Computed values

## ordered Mg0.25Zn0.75S in P-43m, biaxial ε_∥ = -1%, (111) plane
PET-MAD-S 1.6 (machine-learned potential) results
E_strain: 1.713 meV/atom
average in-plane normal stress (+ tensile, − compressive): -1.395 GPa

## SrCaTi2O6 in I-42m, strained +3% in shear between [100] and [001]
GGA-PBEsol results
E_strain: 1.857 meV/atom
shear component of the stress tensor: 2.923 GPa